Simulation summary

crystal & symmetry & case & method & remark & result & observed \\
\hline
ScInGa2O6 & P3m1 & +1% biaxial strain in the (0001) plane, other dimensions held & r²SCAN0 & - & theoretical band gap E_g 4.58 eV & - \\
zinc-blende CdS & - & - & DFT-PBE & - & theoretical band gap E_g 1.03 eV & band gap = 2.4 eV (zincblende, 300 K, direct) \\
CuNi2Zn3 & P4/mmm, No. 123 & +2% (110) biaxial strain & RPBE & - & average volume per atom 13.1 Å³/atom & - \\
InSbSe2Te & - & nanosheet, biaxial in-plane strain ε = +1% & PBE+D3 & - & energy relative to the unstrained structure 1.613 meV per atom; average in-plane stress σ_2D (+ tensile, − compressive) 0.850 N/m & - \\
CoFe & Cmmm & -3% biaxial strain in the (001) plane & revPBE & - & net spin moment 2.22 Bohr magnetons per atom & unstrained CoFe (CuZn type, Pm-3m): saturation moment per atom = 2.35 μB (0 K, ordered state) \\
As2Ga3P & P3m1, No. 156 & +0.75% (0001) biaxial strain & SevenNet-0 (machine-learned potential) & - & lowest zone-center optical phonon frequency (negative if imaginary) 58.90 cm⁻¹ & - \\
ClLi4P & R-3m, No. 166 & -1.5% (0001) biaxial strain & DFT-PBEsol & - & average volume per atom 17.3 Å³/atom & - \\
FeGa2Te4 & P-42m, No. 111 & - & SCAN & - & max. atomic spin moment m_s 3.284 μ_B & - \\
Sc3In2Al3N8 & Cm & - & PET-OMat-S (machine-learned potential) & - & lowest zone-center optical phonon frequency (negative if imaginary) -182.9 cm⁻¹ & - \\
PbZnBiBr & P-6m2 & - & DFT (LDA) & doubtful: it includes the strain energy of another functional's geometry & formation enthalpy -0.25 eV atom⁻¹ & - \\
C3HfTa2 & Immm, No. 71 & +2.25% (001) biaxial strain & optB88-vdW & - & D(E) averaged from about 0.2 eV below to about 0.2 eV above E_F 0.272 states/eV per atom; energy relative to the unstrained structure 22.69 meV per atom; mean biaxial stress (tension positive) 13.42 GPa & - \\
AlBSb2 & - & nanosheet & hybrid DFT (HSE06) & - & theoretical band gap E_g 1.33 eV & - \\